DFT results

PET-OMAD-S (machine-learned potential) gives K2HgSnTe4 (No. 121) a cell volume per atom of 32.9 Å³ per atom.
GGA-PBEsol gives Rb2SrCd2S4 (No. 12) (+2% biaxial strain in the (001) plane) an E_strained − E_unstrained of 4.403 meV per atom and a mean in-plane stress σ∥ (positive = tensile) of 1.227 GPa.